Computed values

Task: estimate the TASK result for V_O with added Cl near the a-La2O3/a-SiO2 interface (0.5 angstroms inside the La2O3 (amorphous) from interface 1) (remark: one site in one model; a metastable level in HSE06; includes a wider rearrangement of the stack; its depth differs with its charge; the same calculation in HSE06 missed its lab check).
Answer: trap energy E_T − E_V for the +1/0 transition, with respect to the a-La2O3 valence band 2.61 eV and trap energy E_T − E_V for the 0/-1 transition, with respect to the a-La2O3 valence band 2.67 eV